DFT results

aqueous [FeF2(OH)(H2O)3] (distorted octahedral, sextet) was studied in ωB97M-V/SMD//B3LYP-D4 with no outer waters, where its minimum iron–fluorine Wiberg bond index equals 0.39, its largest Wiberg index of any bond between iron and fluorine equals 0.40, its iron–hydroxo Wiberg bond order (WBO) equals 0.55, its lowest Wiberg index between iron and an aqua ligand equals 0.14 and its maximum Fe–OH₂ Wiberg bond index equals 0.15.